- GaN(10-10) with one F on each top Ga and one H on each top N, recoil ejection of F from the surface, kick along the outward normal to the F atom, which has 1 F-Ga bond to the surface and is outermost, 0.99 nm² cell at 0 K: HSE06 on r²SCAN geometries (remark: not checked against measurements) neutral F removal energy at frozen geometry 5.62 eV
- rearranged amorphous InGaZnO4 with OH, then modified by replacing OH with Cl (3.4 per nm²), recoil ejection of InCl from the surface, kick along the outward normal to the group InCl as a whole, which has 4 In-O bonds to the surface and whose In lies 1.89 Å below the highest atom, 1.16 nm² cell at 0 K: HSE06 on r²SCAN geometries (remark: not checked against measurements; a learned potential made the glass) ΔE for removal of neutral InCl to infinity (all atoms frozen) 8.10 eV
- fluorinated monoclinic HfO2(001), with 7.6 bridging F per nm², then modified (added HF: 0.9 per nm²), recoil ejection of H from the surface, kick along the outward normal to the H atom, which has 1 H-O bond to the surface and lies 0.04 Å below the highest atom, 1.06 nm² cell at 0 K: r²SCAN+rVV10 on r²SCAN geometries (remark: not checked against measurements) neutral H removal energy at frozen geometry 5.44 eV
- initially bare Mo(110), then modified (added F: 21.5 per nm²), recoil ejection of F from the surface, kick along the outward normal to the F atom, which has 1 F-Mo bond to the surface and is outermost, 0.84 nm² cell at 0 K: RPBE on r²SCAN geometries (remark: the same calculation in r2SCAN missed its lab check on differences between elements' cohesive energies) neutral F removal energy at frozen geometry 5.17 eV
- hydrogen-terminated Si0.5Ge0.5 (100)-(2×1) with singly capped dimer atoms, modified by adding 4.9 × 10¹⁴ cm⁻² of HF, recoil ejection of H from the surface, kick along the outward normal to the H atom, which has 1 H-Ge bond to the surface and lies 0.91 Å below the highest atom, 1.22 nm² cell at 0 K: HSE06 on r²SCAN geometries (remark: not checked against measurements) neutral H removal energy at frozen geometry 3.40 eV
- initially clean Cu(111) with 6.1 N atoms added per nm², recoil ejection of N from the surface, kick along the outward normal to the N atom, which has 4 N-Cu bonds to the surface and lies 0.16 Å below the highest atom, 0.66 nm² cell at 0 K: r²SCAN (remark: this method missed its lab check on differences between elements' cohesive energies) neutral N removal energy at frozen geometry 5.35 eV
- rearranged form of fluorinated β-Ga2O3(010), with terminal F and bridging F, recoil ejection of O from the surface, kick along the outward normal to the O atom, which has 3 O-Ga bonds to the surface and lies 1.75 Å below the highest atom, 1.37 nm² cell at 0 K: r²SCAN+rVV10 on r²SCAN geometries (remark: not checked against measurements) neutral O removal energy at frozen geometry 8.09 eV
- MoS2 monolayer with 8.6 added O atoms/nm², recoil ejection of SO from the surface, kick along the outward normal to the group SO as a whole, which has 2 S-O bonds to the surface and whose S lies 3.25 Å below the highest atom, 1.40 nm² cell at 0 K: r²SCAN+rVV10 on r²SCAN geometries (remark: not checked against measurements) ΔE for removal of neutral SO to infinity (all atoms frozen) 4.83 eV
- bare rutile TiO2(110), recoil ejection of O from the surface, kick 50° from the outward normal at a random open azimuth to the O atom, which has 2 O-Ti bonds to the surface and is outermost, 1.15 nm² cell at 0 K: PBEsol on r²SCAN geometries (remark: not checked against measurements) neutral O removal energy at frozen geometry 8.54 eV
- bare rutile GeO2(110), recoil ejection of Ge from the surface, kick along the outward normal to the Ge atom, which has 5 Ge-O bonds to the surface and lies 1.48 Å below the highest atom, 1.07 nm² cell at 0 K: PBEsol on r²SCAN geometries (remark: not checked against measurements) neutral Ge removal energy at frozen geometry 14.64 eV
- β-Si3N4(0001) carrying 6.0 nm⁻² F and 6.0 nm⁻² NH, recoil ejection of H from the surface, kick 50° from the outward normal at a random open azimuth to the H atom, which has 1 H-N bond to the surface and lies 0.45 Å below the highest atom, 1.50 nm² cell at 0 K: r²SCAN+rVV10 on r²SCAN geometries (remark: not checked against measurements) neutral H removal energy at frozen geometry 5.05 eV
- Si(100)-(2×1), with one H on each dimer atom, then modified (H replaced by I: 1.7 per nm²), recoil ejection of I from the surface, kick along the outward normal to the I atom, which has 1 I-Si bond to the surface and is outermost, 1.18 nm² cell at 0 K: r²SCAN+rVV10 on r²SCAN geometries (remark: the same calculation in r2SCAN missed its lab check on differences between elements' cohesive energies) neutral I removal energy at frozen geometry 3.22 eV